First-principles data

compound, space group, method, remark, result
Co2OCl2, "Fddd, No. 70", r2SCAN+U+rVV10, -, largest atomic moment 2.50 μB; magnetisation 0.00 T; lead of parallel spins over the best other order -56 meV per magnetic atom
LiBeH3, P-1, r2SCAN, -, electronic permittivity by r2SCAN 3.16
Mg3Br4Cl2, "C2/m, No. 12", r2SCAN+rVV10, -, density 3.40 g/cm³; energy above competing phases 5 meV/atom; cohesive energy 3.42 eV/atom
ordered Cs1.75Na1.25CeF6, "P2_1, No. 4", r2SCAN+U, the magnetic order is undecided, largest atomic moment 0.93 μB; magnetisation 0.06 T
Sn4AuCs5, "I-4, No. 82", r2SCAN, -, density 4.49 g/cm³; energy above competing phases 37 meV/atom; cohesive energy 2.34 eV/atom
ReMoNaO6, "F-43m, No. 216", PBE, -, shear modulus 113 GPa; Young's modulus 289 GPa
FeCuNa2O4, "C2/m, No. 12", PBE+U, -, volume 10.8 Å³/atom
LiB, R-3m, r2SCAN, -, calculated band gap 0.00 eV